First-principles data

HSE06 predicts that Be replacing Hf (Be_Hf) in monoclinic HfO2 (charge -1, spin 1/2, about C1 symmetry, nucleus: O with 3 Hf at 2.09 to 2.18 Å and 1 O at 2.19 Å, 2.19 Å from the atom with the most spin) (remark: this charge is never the stable one) has a net p-electron spin within the atom's projector augmented-wave sphere of 0.265 electrons.
HSE06 gives the F-N pair (F_O–N_O) in θ-Al2O3 (charge +1, spin 1/2, on the O site with 3 Al at a mean 1.83 Å and the O site with 3 Al at a mean 1.79 Å, about C1 symmetry, nucleus: O with 3 Al at 1.73 to 1.90 Å, 2.84 Å from the atom with the most spin) a net p-electron spin within the atom's projector augmented-wave sphere of 0.020 electrons.